We ran r2SCAN on Sr4CuAgN2 (Amm2) and found that its L* is 73, its a* (CIELAB colour) is 0.00, its b* is 6 and its C* (CIELAB color) is 6.